DFT results

According to GW (G0W0 from r2SCAN), MgCO3 (P321) (-1% uniaxial strain along [0001]) has a computed minimum direct energy gap of 8.610 eV. At the DFT (PBEsol) level, Mg3PtZn2 (P4/mmm) shows an electronic DOS in a window of about ±0.2 eV centered on the Fermi energy of 0.289 states/eV per atom, an elastic stiffness coefficient c11 of 75.23 GPa, an elastic stiffness coefficient c12 of 84.34 GPa, an elastic stiffness coefficient c13 of 54.36 GPa, an elastic stiffness coefficient c33 of 111.8 GPa and an elastic stiffness coefficient c44 of 60.65 GPa. According to DFT (PBEsol), AgTeO (P1) (remark: doubtful) has a static k value of 18. At the MACE-MPA-0 (machine-learned potential) level, AgHfPd2 (P4/mmm) shows an atomic volume of 17 Å³/atom.